Crystal; Space group; Case; Functional; Remark; Result
VFeCoGa; P4/nmm; -; DFT (r2SCAN); doubtful: the cells may be in different spin or electronic states, so their differences needn't come from the stated change; "density of states N(E) averaged over approximately E_F ± 0.4 eV 0.681 states/eV per atom; spin polarisation in the vicinity of the Fermi level -1.24 %; largest atomic spin magnetic moment 2.124 Bohr magnetons; relative energy vs. F4̄3m ordering -19.25 meV per atom"
ZrCd₂; I4₁/amd; -; DFT (r2SCAN); -; atomic volume 21.3 Å^3/atom
Sc5MnPd4; P4/mmm; spins alternating (100) planes; MS0; doubtful: it includes the strain energy of another functional's geometry; E − E_FM (FM-initialized reference) 65.58 meV per Mn atom
MoW₂Se₃Te₃; P3m1; under 2 GPa pressure; rev-vdW-DF2; -; atomic volume 22.0 Å^3/atom
ordered Mg₀.₂₅Zn₀.₅Hg₀.₂₅Te; I4̄; -; hybrid DFT (HSE06); -; "cell length a 6.343 angstrom; cell parameter along the c axis 12.57 angstrom; theoretical density 5.688 g/cc; average nearest-neighbor distance ⟨d_NN⟩ 2.703 angstrom"
TiZnAu; I4mm; -; DFT-LDA; doubtful: it includes the strain energy of another functional's geometry; ΔH_f -0.30 eV per atom
Lu3O; P6322; -; optPBE-vdW; -; atomic volume 21.3 Å^3/atom
SiBiTe₃; R3̄; -; PBEsol+D3(BJ); -; directional harmonic mean hole mass ⟨1/m_h*⟩⁻¹ 0.088 m0